DFT results

| Crystal | Symmetry | Case | measured | Method | Remark | Result |
|---|---|---|---|---|---|---|
| ordered Al$_{0.25}$Ga$_{0.75}$Sb | P$\bar{4}$3m | - | - | DFT-PBEsol | - | calculated density 5.225 g/cc; mean nearest-neighbour (NN) spacing 2.651 angstrom; lattice parameter a 6.126 angstrom; mean interatomic distance between gallium and its 4 nearest neighbouring atoms 2.649 angstrom; mean interatomic distance between aluminum and its 4 nearest neighbouring atoms 2.662 angstrom |
| Sc2SnO5 | - | (001) film, about 10 Å thick (on the ordered crystal's own axes) | - | DFT-PBEsol | - | IP 5.41 eV |
| Ge$_{2}$Si | C2/m | (100)-oriented surface, d$_{slab}$ = 11.9 Å, hydrogen termination | - | PET-OMat-S (machine-learned potential) | - | γ (relative to bulk and molecular H$_{2}$) 0.178 J m-2 |
| LiCrSSe | R3m | (11$\bar{2}$0)-oriented surface, thickness t = 5.4 Å | - | DFT-r2SCAN | - | maximum spin magnetic moment on a single atom 3.353 μB |
| ordered Mg$_{0.5}$Zn$_{0.5}$O | R$\bar{3}$m | (11$\bar{2}$0)-oriented surface, thickness t = 7.5 Å | Mg0.5Zn0.5O (alloy): band gap = 4.5 eV (film) | DFT-PBEsol | - | theoretical band gap 0.92 eV |
| ordered Hg$_{0.25}$Cd$_{0.5}$Zn$_{0.25}$O | P3m1 | (11$\bar{2}$0)-oriented surface, thickness t = 5.2 Å | - | DFT-PBEsol | - | mean nearest-neighbour (NN) spacing 1.999 angstrom; height difference between the highest and lowest nuclei in the film 3.565 angstrom; min. internuclear distance 1.833 angstrom |
| MoSSe | - | Bi substituting for Mo (next to 4 S and 2 Se) in a sheet, 8.33% Bi | - | DFT-r2SCAN | - | thickness d from the bottommost to the topmost atom 3.381 angstrom; mean dopant–neighbour distance over the 6 closest atoms 2.754 angstrom; relative variation of the area per atom 5.042 % |
| AuCuIn | Cmcm | - | - | PBE+D3(BJ) | doubtful: it includes the strain energy of another functional's geometry | ΔE$_{f}$ -0.05 eV per atom |
| ordered Sb$_{2}$S$_{1.5}$Te$_{1.5}$ | Cm | atomically thin sheet, 3-layer | - | revPBE+D3 | doubtful | IP 5.50 eV |
| Au$_{3}$Ag | C2/m | (010)-oriented surface, thickness t = 8.6 Å | - | EAM (force field) | - | specific surface energy 1.14 J m-2 |
| NiSePS$_{2}$ | C2 | atomically thin sheet, number of layers: 1 | - | PBE+D3(BJ) | - | mean nearest-neighbour (NN) spacing 2.157 angstrom; thickness d from the bottommost to the topmost atom 3.294 angstrom; lattice parameter a 5.853 angstrom; b-axis length 10.22 angstrom |
| Zr$_{2}$AlN MAX phase | - | - | - | DFT-PBE | - | V/N 16.5 Å^3/atom |
| half-Heusler LuNiBi | - | Au$_\text{Ni}$ center, 12.5% Au substitution | - | DFT-r2SCAN | - | theoretical gap between the highest occupied and lowest unoccupied levels 0.000 eV |
| GeSiO4 | I41md | (110) surface, 4.3 Å film | - | DFT-PBE | - | IP 8.60 eV |
| ordered InP$_{0.5}$Sb$_{0.5}$ | P$\bar{4}$m2 | - | - | PET-MAD-S 1.6 (machine-learned potential) | - | polycrystalline shear modulus in the Voigt-Reuss-Hill approximation 24.36 GPa; VRH Young's modulus 63.27 GPa; elastic stiffness coefficient c$_{11}$ 90.11 GPa; elastic stiffness coefficient c$_{12}$ 24.96 GPa; elastic stiffness coefficient c$_{13}$ 41.60 GPa; elastic stiffness coefficient c$_{33}$ 74.61 GPa |
| TiNbAl$_{6}$ | Cmmm | neutral Vac$_\text{Al}$ center (site 2 of 3), 48 atoms per supercell | - | DFT-PBEsol | - | N(E) within ~0.4 eV of E$_{F}$ 0.422 states/eV per atom |